{"compound": "Rb2NbBr2I4", "space_group": "C2/m", "system": "+0.5% uniaxial strain along [100]", "method": "DFT (r2SCAN)", "volume [Å³ per atom]": 39.4}
{"compound": "Ru5CuGa4", "space_group": "P4/mmm", "method": "PET-OMat-S (machine-learned potential)", "volume [Å³ per atom]": 13.7}
{"compound": "Co3Fe3Cu2", "space_group": "Cmmm", "method": "DFT-PBEsol", "formation energy [eV per atom]": 0.09}
{"compound": "ordered Sc0.5Al1.5BN3", "space_group": "P3m1", "system": "under 10 GPa pressure", "method": "DFT (r2SCAN)", "electron effective mass [electron masses]": 0.97}
{"compound": "RbYS2", "space_group": "R-3m", "system": "+3.6% [11-20]/[0001] shear strain", "method": "DFT (r2SCAN)", "mean distance to the nearest neighbour [Å]": 2.881, "shortest distance from Y to its first shell of neighbours [Å]": 2.757, "longest distance from Y to its first shell of neighbours [Å]": 2.783}
{"compound": "Fe5Ga", "space_group": "P-3m1", "method": "PET-OMat-S (machine-learned potential)", "volume [Å³ per atom]": 11.8}
{"compound": "ordered CdAlSi0.5Ge0.5O4F", "space_group": "C2", "system": "uniaxial strain ε = -0.8% along [010]", "method": "DFT (r2SCAN)", "volume [Å³ per atom]": 10.9}
{"compound": "La3Mg4Y", "space_group": "P4/mmm", "method": "DFT (r2SCAN)", "lowest optical phonon at the zone centre (negative if imaginary) [cm⁻¹]": 57.53}
{"compound": "A15 triniobium aluminide", "system": "uniaxial strain ε = -1% along [001]", "method": "DFT-PBEsol", "density of states within about 0.2 eV of the Fermi level [states/eV per atom]": 1.476, "energy relative to the unstrained cell [meV/atom]": 0.501, "uniaxial stress, positive in tension [GPa]": -1.395}
{"compound": "LaZnNb2O7Cl", "space_group": "P4/mmm", "method": "r2SCAN-L", "calculated smallest direct gap [eV]": 2.010}
{"compound": "Cr2Ir2Co2GaSi", "space_group": "P-4m2", "method": "DFT-PBEsol", "remark": "doubtful", "magnetocrystalline anisotropy (positive for an easy axis) [meV/atom]": -0.029, "magnetocrystalline anisotropy per volume (positive for an easy axis) [MJ/m³]": -0.381}
{"compound": "ordered NbMo0.5W0.5Se4", "space_group": "Pm", "system": "biaxial ε∥ = -2%, (001) plane", "method": "rSCAN", "remark": "doubtful: the cells may differ in a second way, such as a distortion that only some of them made, so their differences needn't come from the stated change", "density of states within about 0.4 eV of the Fermi level [states/eV per atom]": 0.401}